Within DFT (PBEsol), BGa$_3$P$_3$Sb [P3m1, no. 156] is found to have a density of states within about 0.2 eV of the Fermi level of 0.162 states/eV per atom.
Within r2SCAN meta-GGA, ThCr2Si2-type Pd$_2$Sb$_2$Sr (+0.75% isotropic strain within the (001) plane) is found to have a density of states within about 0.2 eV of the Fermi level of 0.355 states/eV per atom.